DFT-r2SCAN gives the vacancy-mediated jump of one Ga solute atom into an adjacent vacant Rh site in Rh [Fm-3m, #225] (2.69 Å jump with fractional vector 0, 0.5, 0.5) (remark: not checked against measurements) a migration energy Em of 0.55 eV. DFT-PBEsol gives the jump of one host Al atom into a neighboring Al vacancy in Al3V [I4/mmm] (2.65 Å jump with fractional vector -0.5, 0.5, 0, from the 4d Al site to an equivalent one, D022 structure) (remark: not checked against measurements) a migration energy Em of 0.44 eV. DFT-PBEsol gives the vacancy-mediated jump of one Re solute atom into an adjacent vacant Mo site in Mo [Im-3m, #229] (2.73 Å jump with fractional vector 0.5, 0.5, 0.5) (remark: not checked against measurements) a migration energy Em of 1.45 eV. DFT-PBEsol predicts that the vacancy-mediated jump of one Pt solute atom into an adjacent vacant Nb site in Nb [Im-3m, #229] (2.86 Å jump with fractional vector 0.5, 0.5, 0.5) (remark: not checked against measurements) has a migration energy Em of 1.40 eV. DFT-r2SCAN gives the vacancy-mediated Mo self-diffusion jump in Mo3Si [Pm-3n, #223] (2.44 Å jump with fractional vector 0, 0, 0.5) (remark: not checked against measurements) a migration energy Em of 1.43 eV. DFT-PBEsol gives the vacancy-mediated Ru self-diffusion jump in Ru2Si [Pnma, #62] (2.75 Å jump with fractional vector -0.35, 0, 0.28, from the 4c Ru site whose nearest neighbor is Si at 2.45 Å to the 4c Ru site whose nearest neighbor is Si at 2.44 Å) (remark: not checked against measurements; may depend on the cell's size) a migration energy Em of 1.98 eV and a saddle-point energy relative to the final state of the forward jump of 1.77 eV. DFT-r2SCAN predicts that the jump of one solute Zn atom into a neighboring Ru vacancy in Ru [P63/mmc] (2.64 Å jump with fractional vector 0.33, 0.67, 0.5) (remark: not checked against measurements) has a migration energy Em of 0.90 eV. DFT-r2SCAN predicts that the vacancy-mediated jump of one Pd solute atom into an adjacent vacant Ag site in Ag [Fm-3m, #225] (2.9 Å jump with fractional vector 0, 0.5, 0.5) (remark: not checked against measurements) has a migration energy Em of 0.88 eV. DFT-r2SCAN predicts that the jump of one host Hf atom into a neighboring Hf vacancy in HfAl [Cmcm] (4.27 Å jump with fractional vector 0, 0, 1) (remark: not checked against measurements; another atom leaves its site on the way) has a migration energy Em of 4.96 eV. DFT-r2SCAN predicts that the vacancy-mediated Cu self-diffusion jump in AlCu3 [Pmmn, #59] (2.57 Å jump with fractional vector -0.5, -0.25, 0.17, from the 2b Cu site to the 4e Cu site, with the a axis shorter than b) (remark: not checked against measurements) has a migration energy Em of 0.86 eV and a saddle-point energy relative to the final state of the forward jump of 0.92 eV. DFT-PBEsol predicts that the vacancy-mediated Al self-diffusion jump in NbAl3 [I4/mmm, #139] (2.71 Å jump with fractional vector -0.5, 0.5, 0, from the 4d Al site to an equivalent one, D022 structure) (remark: not checked against measurements) has a migration energy Em of 0.49 eV. DFT-PBEsol predicts that the vacancy-mediated Ta self-diffusion jump in Ta2Si [I4/mcm, #140] (2.94 Å jump with fractional vector -0.17, 0.17, 0.5) (remark: not checked against measurements) has a migration energy Em of 2.97 eV. DFT-r2SCAN predicts that the vacancy-mediated Ti self-diffusion jump in TiAl2 [Cmmm, #65] (3.92 Å jump with fractional vector 1, 0, 0, with the a axis shorter than b) (remark: not checked against measurements) has a migration energy Em of 5.40 eV. RPBE gives the vacancy-mediated Ni self-diffusion jump in Al3Ni5 [Cmmm, #65] (2.47 Å jump with fractional vector 0.25, 0.25, 0, from the 2a Ni site to the 4e Ni site, with the a axis shorter than b) (remark: not checked against measurements) a migration energy Em of 1.08 eV and a saddle-point energy relative to the final state of the forward jump of 0.87 eV. RPBE predicts that the vacancy-mediated Al self-diffusion jump in AlMo3 [Pm-3n, #223] (4.28 Å jump with fractional vector 0.5, 0.5, 0.5) (remark: not checked against measurements) has a migration energy Em of 7.28 eV. DFT-PBEsol gives the vacancy-mediated Al self-diffusion jump in AlAu [P21/m, #11] (3.43 Å jump with fractional vector 0, -1, 0, from the 2e Al site whose nearest neighbor is Au at 2.59 Å to an equivalent one, cell with β = 92°) (remark: not checked against measurements) a migration energy Em of 0.75 eV. RPBE predicts that the vacancy-mediated Zr self-diffusion jump in ZrAl3 [I4/mmm, #139] (4 Å jump with fractional vector 0, -1, 0, D023 structure) (remark: not checked against measurements; may depend on the cell's size; the crystal distorts easily, so it may depend on the cell; another atom leaves its site on the way; the jump passes through an intermediate minimum) has a migration energy Em of 4.99 eV. DFT-r2SCAN predicts that the jump of one solute Ag atom into a neighboring Al vacancy in Al [Fm-3m] (2.83 Å jump with fractional vector 0, 0.5, 0.5) (remark: not checked against measurements) has a migration energy Em of 0.52 eV. DFT-r2SCAN gives the vacancy-mediated Si self-diffusion jump in LaSi2 [I41/amd, #141] (2.44 Å jump with fractional vector -0.5, 0, 0.08) (remark: not checked against measurements) a migration energy Em of 0.57 eV. DFT-PBEsol gives the jump of one solute Mn atom into a neighboring Ir vacancy in Ir [Fm-3m] (2.72 Å jump with fractional vector 0, 0.5, 0.5) (remark: not checked against measurements) a migration energy Em of 1.46 eV. RPBE predicts that the vacancy-mediated Zr self-diffusion jump in Al3Zr4 [P6/mmm, #191] (2.8 Å jump with fractional vector 0, 0, -0.52, from the 2e Zr site to an equivalent one) (remark: not checked against measurements; not relaxed in its magnetic state) has a migration energy Em of 0.30 eV. DFT-r2SCAN gives the vacancy-mediated Y self-diffusion jump in YSi [Cmcm, #63] (3.54 Å jump with fractional vector 0, 0.28, -0.5) (remark: not checked against measurements) a migration energy Em of 2.67 eV. RPBE predicts that the jump of one solute Sb atom into a neighboring W vacancy in W [Im-3m] (2.74 Å jump with fractional vector 0.5, 0.5, 0.5) (remark: not checked against measurements) has a migration energy Em of 0.42 eV. DFT-PBEsol gives the vacancy-mediated Pt self-diffusion jump in Al3Pt2 [P-3m1, #164] (2.98 Å jump with fractional vector 0.33, 0.67, -0.33) (remark: not checked against measurements) a migration energy Em of 3.08 eV.